First-principles data

Task: estimate the DFT (PBEsol) result for TiAs₂ in Pnnm (r2SCAN-optimized geometry with lattice parameters c < a < b).
Answer: ρλ along the a axis at constant λ 106 ×10⁻¹⁶ Ω m², resistivity–mean free path product for transport along b, constant-λ approximation 39.1 ×10⁻¹⁶ Ω m², ρλ along the c axis at constant λ 54.3 ×10⁻¹⁶ Ω m² and ρλ product (constant mean free path, from the direction-averaged conductivity) 56.2 ×10⁻¹⁶ Ω m²

Task: estimate the r2SCAN+rVV10//rev-vdW-DF2 result for cyclo[CCHCHCHCH] adsorbed on Al/Sc-terminated Al3Sc(111) precovered with 13.8 Al per nm² (supercell area of 1.16 nm²) (remark: the same calculation in rev-vdW-DF2 missed its lab check on clean surfaces).
Answer: E_f (vs. CH₄(g), H₂(g)) 6.33 eV and adsorption energy difference from the bare surface (positive if weaker) 0.68 eV

Q: What does ωB97M-V//PBE0-D3(BJ) give for the gas-phase reaction Al(C2H5)2(MeCp) → Al(C2H5)2 + MeCp (remark: not checked against measurements)?
A: The ΔH_rxn at 298 K is 342.9 kJ/mol.

Task: estimate the DFT (LDA) result for monoclinic (P21/c) HfO2 with Nd on 6.25% of the cation sites and compensating vacancies on 1.56% of the O sites (clamped to the polar phase's (001) plane at +2% biaxial strain, in its own lowest orientation, one quasi-random Hf30Nd2O63 cell) (remark: not checked against measurements).
Answer: smallest of the three pseudocubic lattice parameters 5.100 Å, intermediate pseudocubic lattice parameter 5.101 Å and longest pseudocubic lattice parameter 5.310 Å